{"formula": "YLaLi2Te4", "sg": "P2/m, No. 10", "xc": "r2SCAN+rVV10", "effective electron mass at 3° to the c direction [mₑ]": 0.43, "conduction-band effective mass along b [mₑ]": 0.45, "m_e* at 3° from the (100) plane normal [mₑ]": 0.54}
{"formula": "C19H16FN3O", "sg": "P-1", "xc": "r2SCAN+rVV10", "a-axis electron effective mass [mₑ]": 5.2, "electron effective mass m_e* at 11° from the (001) normal [mₑ]": 37}
{"formula": "Ta2BaF12", "sg": "P1, No. 1", "xc": "r2SCAN", "m_e* at 9° from the (010) plane normal [mₑ]": 39}
{"formula": "Al2O3", "sg": "C2/c", "xc": "r2SCAN", "m_e* (7° from [10−1]) [mₑ]": 0.40, "electron effective mass perpendicular to that direction [mₑ]": 0.41}
{"formula": "GePO4F", "sg": "Pnma, No. 62", "xc": "r2SCAN", "conduction-band effective mass along b [mₑ]": 0.37, "a-axis electron effective mass [mₑ]": 0.57, "electron effective mass along c [mₑ]": 0.69}
{"formula": "Bi3ScBa3", "sg": "P2_1/c, No. 14", "xc": "r2SCAN+rVV10", "m_e* (26° from [101]) [mₑ]": 1.7, "conduction-band effective mass along b [mₑ]": 1.8, "m_e* (6° from [10−1]) [mₑ]": 2.5}
{"formula": "GaBaON", "sg": "Pca2_1, No. 29", "xc": "r2SCAN", "a-axis electron effective mass [mₑ]": 0.74, "electron effective mass along c [mₑ]": 2.2, "conduction-band effective mass along b [mₑ]": 26}
{"formula": "Li2N8H24Te2", "sg": "P-1, No. 2", "xc": "r2SCAN+rVV10", "m_e* (8° from [10−1]) [mₑ]": 0.61, "effective electron mass along a direction 21° from [010] [mₑ]": 3.3, "m_e* (13° from [1−11]) [mₑ]": 7.7}
{"formula": "Cs2PbNp2Se6", "sg": "C2/m", "xc": "r2SCAN+rVV10", "a-axis electron effective mass [mₑ]": 16, "conduction-band effective mass along b [mₑ]": 30}
{"formula": "C16H16N6", "sg": "P2_1/c, No. 14", "xc": "r2SCAN+rVV10", "conduction-band effective mass along b [mₑ]": 1.1, "electron effective mass along c [mₑ]": 6.8}
{"formula": "AgCu2RuF8", "sg": "P-1", "xc": "r2SCAN", "m_e* (24° from [11−1]) [mₑ]": 1.3, "m_e* (16° from [1−10]) [mₑ]": 3.6, "m_e* (10° from [011]) [mₑ]": 7.5}
{"formula": "Rb2HPO4·2H2O", "sg": "P2_1/c, No. 14", "xc": "r2SCAN", "m_e* (8° from [10−1]) [mₑ]": 0.47, "electron effective mass perpendicular to that direction [mₑ]": 0.50}
{"formula": "PuPb2Cl8", "sg": "C2/m, No. 12", "xc": "r2SCAN+rVV10", "electron mass 6° off the a-axis [mₑ]": 32}
{"formula": "wurtzite-stannite MgCu2SiS4", "xc": "r2SCAN", "a-axis electron effective mass [mₑ]": 0.26, "electron effective mass along c [mₑ]": 0.29, "conduction-band effective mass along b [mₑ]": 0.36}
{"formula": "Ca2MnWO6", "sg": "R3", "xc": "r2SCAN+U", "m_e* in the ab plane [mₑ]": 5.8, "electron effective mass along c [mₑ]": 7.1}
{"formula": "Sn2BaK2S4", "sg": "C2/m, No. 12", "xc": "r2SCAN+rVV10", "conduction-band effective mass along b [mₑ]": 0.19, "electron effective mass m_e* at 4° from the (001) normal [mₑ]": 0.59, "electron mass 4° off the a-axis [mₑ]": 2.6}